Simulation summary

Q: What does r2SCAN on HSE06 geometries give for the complex formed by an aluminum substitutional on silicon and an oxygen-site vacancy in sinoite (disilicon dinitride oxide) (charge 0, spin 1/2, about C1 symmetry, nucleus: N with 3 Si at 1.71 to 1.74 Å, 1.71 Å from the atom with the most spin, the highest in isotropic coupling's size of 3 such) (remark: this charge is never the stable one; in a test radical the isotropic part was over 25% off the all-electron value)?
A: The ¹⁴N isotropic hyperfine coupling constant is 24.8 MHz and the axial part b of the ¹⁴N hyperfine interaction (A∥ = a$_{iso}$ + 2b) is 3.52 MHz.

Q: What does PBEsol on HSE06 geometries give for the complex formed by a boron substitutional on silicon and a carbon substitutional on nitrogen in beta-silicon nitride (charge +1, spin 1/2, on the N site with 3 Si at a mean 1.73 Å, about C1 symmetry, nucleus: N with 3 Si at 1.73 to 1.74 Å, 2.77 Å from the atom with the most spin)?
A: The ¹⁴N isotropic hyperfine coupling constant is 8.44 MHz, the axial part b of the ¹⁴N hyperfine interaction (A∥ = a$_{iso}$ + 2b) is 2.70 MHz, the ¹⁴N quadrupole coupling constant e²qQ/h is -1.98 MHz and the integrated spin magnetization in the atom's Voronoi volume is 0.052 electrons.

Task: estimate the HSE result for a gallium interstitial in wurtzite gallium nitride (No. 186) (charge +2, spin 1/2, about C3v symmetry, nucleus: N with 4 Ga at 1.94 to 1.95 Å, 4.91 Å from the atom with the most spin, mean of 3 alike).
Answer: ¹⁴N isotropic hyperfine coupling constant 3.91 MHz, axial part b of the ¹⁴N hyperfine interaction (A∥ = a$_{iso}$ + 2b) 0.41 MHz, ¹⁴N quadrupole coupling constant e²qQ/h 0.18 MHz, nuclear quadrupole coupling asymmetry η 0.17, integrated spin magnetization in the atom's Voronoi volume 0.009 electrons and l = 0 projected spin population in the atom's PAW sphere 0.001 electrons

Task: estimate the PBEsol on HSE06 geometries result for the complex formed by a boron substitutional on aluminum and an aluminum-site vacancy in wurtzite aluminum nitride (charge 0, spin 3/2, about C1 symmetry, nucleus: N with 1 B at 1.59 Å and 2 Al at 1.93 to 1.94 Å, with the most spin).
Answer: ¹⁴N isotropic hyperfine coupling constant 6.88 MHz, axial part b of the ¹⁴N hyperfine interaction (A∥ = a$_{iso}$ + 2b) 10.7 MHz, ¹⁴N quadrupole coupling constant e²qQ/h 3.72 MHz and integrated spin magnetization in the atom's Voronoi volume 0.694 electrons